First-principles data

r2SCAN meta-GGA predicts that Li2PdAg2 (#139) has a phonon-limited resistivity at 300 K along the best direction in r2SCAN of 4.53 μΩ cm.
r2SCAN meta-GGA predicts that PbRe4O12 (#229) has a phonon-limited resistivity at 300 K along the best direction in r2SCAN of 7.74 μΩ cm, a ratio of the highest to the lowest resistivity by direction in r2SCAN of 1.00, a phonon-limited resistivity at 77 K by Ziman's formula in r2SCAN of 0.62 μΩ cm, a rise of the phonon-limited resistivity with temperature at 300 K in r2SCAN of 0.506 % per K, a Drude lifetime of the electrons at 300 K of 22.5 fs and a plasma energy in r2SCAN of 5.30 eV.
r2SCAN meta-GGA gives Ti2CO (#166) a phonon-limited resistivity at 300 K along the best direction in r2SCAN of 11.82 μΩ cm, a ratio of the highest to the lowest resistivity by direction in r2SCAN of 3.44, a phonon-limited resistivity at 77 K by Ziman's formula of 0.81 μΩ cm, a rise of the phonon-limited resistivity with temperature at 300 K in r2SCAN of 0.455 % per K, a Drude lifetime of the electrons at 300 K in r2SCAN of 9.6 fs and a plasma energy in r2SCAN of 5.74 eV.
r2SCAN meta-GGA predicts that Ti3Be4C5 (#166) has a phonon-limited resistivity at 300 K along the best direction in r2SCAN of 13.21 μΩ cm, a ratio of the highest to the lowest resistivity by direction in r2SCAN of 1.55, a phonon-limited resistivity at 77 K by Ziman's formula in r2SCAN of 0.53 μΩ cm, a rise of the phonon-limited resistivity with temperature at 300 K of 0.550 % per K, a Drude lifetime of the electrons at 300 K in r2SCAN of 26.0 fs and a plasma energy in r2SCAN of 3.54 eV.
r2SCAN meta-GGA predicts that DyGa2 (P6/mmm) has a phonon-limited resistivity at 300 K along the best direction in r2SCAN of 24.36 μΩ cm, a ratio of the highest to the lowest resistivity by direction in r2SCAN of 1.99, a phonon-limited resistivity at 77 K by Ziman's formula in r2SCAN of 6.17 μΩ cm, a rise of the phonon-limited resistivity with temperature at 300 K in r2SCAN of 0.345 % per K, a Drude lifetime of the electrons at 300 K in r2SCAN of 6.9 fs and a plasma energy in r2SCAN of 4.91 eV.
r2SCAN meta-GGA gives CaAg5Cd (I-4m2) a phonon-limited resistivity at 300 K along the best direction in r2SCAN of 8.16 μΩ cm, a ratio of the highest to the lowest resistivity by direction in r2SCAN of 1.25, a phonon-limited resistivity at 77 K by Ziman's formula in r2SCAN of 1.81 μΩ cm, a rise of the phonon-limited resistivity with temperature at 300 K in r2SCAN of 0.345 % per K, a Drude lifetime of the electrons at 300 K in r2SCAN of 18.4 fs and a plasma energy in r2SCAN of 5.51 eV.
r2SCAN meta-GGA predicts that Ru3OsSi4 (#166) has a phonon-limited resistivity at 300 K along the best direction in r2SCAN of 4.27 μΩ cm.
r2SCAN meta-GGA gives MgZr3N4 (Pm-3m) a phonon-limited resistivity at 300 K along the best direction in r2SCAN of 16.81 μΩ cm, a ratio of the highest to the lowest resistivity by direction in r2SCAN of 1.00, a phonon-limited resistivity at 77 K by Ziman's formula of 1.32 μΩ cm, a rise of the phonon-limited resistivity with temperature at 300 K in r2SCAN of 0.447 % per K, a Drude lifetime of the electrons at 300 K in r2SCAN of 7.3 fs and a plasma energy in r2SCAN of 6.32 eV.
r2SCAN meta-GGA gives YZn3 (#62) a phonon-limited resistivity at 300 K along the best direction in r2SCAN of 29.93 μΩ cm, a ratio of the highest to the lowest resistivity by direction in r2SCAN of 1.73, a phonon-limited resistivity at 77 K by Ziman's formula in r2SCAN of 6.75 μΩ cm, a rise of the phonon-limited resistivity with temperature at 300 K in r2SCAN of 0.351 % per K, a Drude lifetime of the electrons at 300 K of 9.5 fs and a plasma energy in r2SCAN of 3.75 eV.
r2SCAN meta-GGA gives CoRhSi4 (#141) a phonon-limited resistivity at 300 K along the best direction in r2SCAN of 19.64 μΩ cm, a ratio of the highest to the lowest resistivity by direction in r2SCAN of 1.33, a phonon-limited resistivity at 77 K by Ziman's formula in r2SCAN of 3.31 μΩ cm, a rise of the phonon-limited resistivity with temperature at 300 K in r2SCAN of 0.384 % per K, a Drude lifetime of the electrons at 300 K in r2SCAN of 7.9 fs and a plasma energy in r2SCAN of 5.12 eV.
r2SCAN meta-GGA gives Ca2Cu3Zn8Al6 (R-3m) a phonon-limited resistivity at 300 K along the best direction in r2SCAN of 14.30 μΩ cm, a ratio of the highest to the lowest resistivity by direction in r2SCAN of 1.03, a phonon-limited resistivity at 77 K by Ziman's formula in r2SCAN of 2.04 μΩ cm, a rise of the phonon-limited resistivity with temperature at 300 K in r2SCAN of 0.374 % per K, a Drude lifetime of the electrons at 300 K of 18.0 fs and a plasma energy in r2SCAN of 4.32 eV.
r2SCAN meta-GGA gives ScTi2B4C (#166) a phonon-limited resistivity at 300 K along the best direction in r2SCAN of 9.03 μΩ cm, a ratio of the highest to the lowest resistivity by direction in r2SCAN of 1.27, a phonon-limited resistivity at 77 K by Ziman's formula in r2SCAN of 0.23 μΩ cm, a rise of the phonon-limited resistivity with temperature at 300 K in r2SCAN of 0.563 % per K, a Drude lifetime of the electrons at 300 K of 27.3 fs and a plasma energy in r2SCAN of 4.29 eV.